Within r²SCAN, MnCo (space group Pm$\bar{3}$m, no. 221) is found to have an average Bader volume of Mn of 10.5 Å3 and an average Bader volume of Co of 12.4 Å3.
GdHIBr (space group P6$_{3}$mc, no. 186) was studied in r2SCAN+rVV10, where its Gd-projected spin moment magnitude from a calculation with spin-orbit coupling equals 6.85 μB.
Within r²SCAN, Sc$_{12}$MoC$_{7}$ (space group R$\bar{3}$, no. 148) is found to have a mean atomic volume of 16 Å3/atom.
RbCeAgSe3 (space group Cmcm) was studied in r2SCAN+rVV10 shifted to the HSE06 gap, where its n(0) equals 2.61, its optical dielectric constant equals 6.82, its index of refraction n for 589 nm light equals 3.45, its static electronic birefringence equals 0.366, its Δn at 589 nm equals 1.085 and its lowest photon energy with direct absorption coefficient α$_{dir}$ ≥ 1 μm⁻¹ equals 1.88 eV.
Within r2SCAN shifted to the HSE06 gap, SrAgF$_{4}$ (space group C2/m, no. 12) is found to have a lowest photon energy with direct absorption coefficient α$_{dir}$ ≥ 1 μm⁻¹ of 3.16 eV, a theoretical absorption threshold measured from the band-gap energy of 0.10 eV, a lowest photon energy with direct absorption coefficient α$_{dir}$ ≥ 10 μm⁻¹ of 3.16 eV, a direct absorption coefficient at 589 nm of 0.00 per μm and an ideal solar cell efficiency for a 0.5 μm thick absorber with direct absorption only of 1.0 %.
Within r²SCAN, Mg5Pt4Cu (space group P4/mmm) is found to have a Fermi-level density of states g(E$_{F}$) in the presence of SOC of 0.23 per eV per atom and a binding energy per atom relative to free atoms (SOC included) of 4.01 eV atom⁻¹.
CaCo$_{2}$GeN (space group Cmcm, no. 63) was studied in r²SCAN, where its incompressibility equals 125 GPa.
Within r2SCAN+U, BaPu$_{2}$O$_{4}$ (space group Fd$\bar{3}$m, no. 227) is found to have a spontaneous magnetization of 0.86 T.